Simulation summary

1. intermetallic LaMnNi3Al (#187): DFT-r2SCAN La local moment -0.10 μ_B, Mn local moment 3.54 μ_B, Ni local moment 0.33 μ_B, Al local moment -0.04 μ_B
2. platinum vanadium selenide PtVSe4 (#8): r2SCAN+rVV10 V local moment 1.21 μ_B
3. intermetallic Co4NiPt5 (#123): DFT-r2SCAN Ni local moment 0.94 μ_B
4. sodium lithium chromium chloride Na2LiCrCl6 (#146): r2SCAN+U Cr local moment 2.75 μ_B